Computed values

The band of the wag of CH2 bonded to two C (one mode per cell) at the reacting site after the step Si-H* + Si(nPr)Cl3 → Si-Si(nPr)Cl2* + HCl on Si(100)-(2×1), with one H on each dimer atom (1.2 nm² cell) was studied in DFT (PBEsol) (remark: the product may have lower forms), where its harmonic wavenumber equals 1297 1/cm.

The band of the Hf-O stretch of OH bonded to Hf (mixed with the motion of the slab's own bonds; the highest in wavenumber of 3 such; one mode per cell) at the reacting site before the step Hf-O-H* + HfCl4 → Hf-O-HfCl3* + HCl (earlier: HfCl4 binds at O-H and loses Cl as HCl, then H2O replaces the grafted group's Cl with OH, releasing HCl (three times)) on (101)-oriented alpha-cristobalite SiO2 with 4.9 Q3 Si-OH surface sites per nm² (cell covering 1.6 square nanometres) was studied in DFT (PBEsol) (remark: such values missed their lab check in r2SCAN+rVV10; less sure, as it couples to atoms that were held), where its harmonic wavenumber equals 699 1/cm.